First-principles data

Al1 As2 In3 N2 (space group Pm, no. 6) by GGA-PBEsol -> d_min(Al–first shell) 1.881 Å, distance from aluminum to the furthest atom in its first coordination sphere 2.024 Å
Al2 As6 Ga3 In1 (space group C2, no. 5) by GGA-PBE -> d_min(Al–first shell) 2.484 Å, distance from aluminum to the furthest atom in its first coordination sphere 2.504 Å
Al3 In1 N6 Sc2 (space group Amm2, no. 38), -1% biaxial strain in the (001) plane by GGA-PBE (remark: doubtful) -> d_min(Al–first shell) 2.009 Å, distance from aluminum to the furthest atom in its first coordination sphere 2.311 Å
theta-Al2O3 by GGA-PBEsol -> d_min(Al–first shell) 1.761 Å, distance from aluminum to the furthest atom in its first coordination sphere 2.000 Å
Al1 In1 N4 Sc1 Y1 (space group Cm, no. 8) by r²SCAN -> d_min(Al–first shell) 1.933 Å, distance from aluminum to the furthest atom in its first coordination sphere 2.149 Å
Al4 Mg3 (space group C2/m, no. 12) by LDA -> d_min(Al–first shell) 2.885 Å, distance from aluminum to the furthest atom in its first coordination sphere 3.077 Å
Al4 As2 In3 P5 (space group Cm, no. 8) by GGA-PBE -> d_min(Al–first shell) 2.384 Å, distance from aluminum to the furthest atom in its first coordination sphere 2.480 Å
Pt2CoNi2Al5 (space group C2/m) by GGA-PBEsol -> d_min(Al–first shell) 2.446 Å, distance from aluminum to the furthest atom in its first coordination sphere 3.112 Å
Al1 As6 Ga5 (space group Cm, no. 8) by GGA-PBE -> d_min(Al–first shell) 2.483 Å, distance from aluminum to the furthest atom in its first coordination sphere 2.484 Å
Al2 Ga1 N3 (space group Cm, no. 8) by GGA-PBEsol -> d_min(Al–first shell) 1.889 Å, distance from aluminum to the furthest atom in its first coordination sphere 1.908 Å
Al6 Co1 Cu4 Ru1 (space group P2/m, no. 10) by GGA-PBEsol -> d_min(Al–first shell) 2.370 Å, distance from aluminum to the furthest atom in its first coordination sphere 3.167 Å
Al1 In1 N4 Sc2 (space group P2/m, no. 10) by LDA -> d_min(Al–first shell) 2.114 Å, distance from aluminum to the furthest atom in its first coordination sphere 2.156 Å
Al3 Ga1 N6 Sc2 (space group Cm, no. 8) by GGA-PBEsol -> d_min(Al–first shell) 1.847 Å, distance from aluminum to the furthest atom in its first coordination sphere 1.983 Å
Al1 B4 N5 (space group Cm, no. 8) by rev-vdW-DF2 -> d_min(Al–first shell) 1.726 Å, distance from aluminum to the furthest atom in its first coordination sphere 1.845 Å
Al5 As1 Ga1 P1 Sb4 (space group Pm, no. 6) by GGA-PBE -> d_min(Al–first shell) 2.432 Å, distance from aluminum to the furthest atom in its first coordination sphere 2.710 Å
Al3 La3 N2 O6 (space group Cm, no. 8) by GGA-PBEsol -> d_min(Al–first shell) 1.688 Å, distance from aluminum to the furthest atom in its first coordination sphere 1.919 Å
Al1 As5 Ga4 (space group Cm, no. 8) by GGA-PBE -> d_min(Al–first shell) 2.484 Å, distance from aluminum to the furthest atom in its first coordination sphere 2.484 Å
Al1 As2 In2 P1 (space group Cm, no. 8) by LDA -> d_min(Al–first shell) 2.344 Å, distance from aluminum to the furthest atom in its first coordination sphere 2.457 Å
Al3 As6 B2 Ga1 (space group Cm, no. 8) by GGA-PBE -> d_min(Al–first shell) 2.413 Å, distance from aluminum to the furthest atom in its first coordination sphere 2.541 Å
InGaAl2O6 (space group Cm) by GGA-PBEsol -> d_min(Al–first shell) 1.751 Å, distance from aluminum to the furthest atom in its first coordination sphere 1.808 Å
Al1 Ga1 S3 (space group Cc, no. 9) by r²SCAN -> d_min(Al–first shell) 2.183 Å, distance from aluminum to the furthest atom in its first coordination sphere 2.301 Å
Al1 O4 Ta1 (space group C2/c, no. 15) by GGA-PBEsol -> d_min(Al–first shell) 1.823 Å, distance from aluminum to the furthest atom in its first coordination sphere 1.849 Å
Ga3AlPSb3 (space group Cm) by GGA-PBE -> d_min(Al–first shell) 2.416 Å, distance from aluminum to the furthest atom in its first coordination sphere 2.704 Å
Al1 As2 Ga4 In1 P4 (space group Cm, no. 8) by GGA-PBEsol -> d_min(Al–first shell) 2.392 Å, distance from aluminum to the furthest atom in its first coordination sphere 2.437 Å
Al2 As1 In2 N3 (space group Cm, no. 8) by GGA-PBEsol -> d_min(Al–first shell) 1.874 Å, distance from aluminum to the furthest atom in its first coordination sphere 2.035 Å
Al1 Cd3 Ga1 O8 Sn1 (space group Cm, no. 8) by GGA-PBE -> d_min(Al–first shell) 1.887 Å, distance from aluminum to the furthest atom in its first coordination sphere 1.950 Å
AlBN2 (space group Cm) by GGA-PBE -> d_min(Al–first shell) 1.868 Å, distance from aluminum to the furthest atom in its first coordination sphere 2.138 Å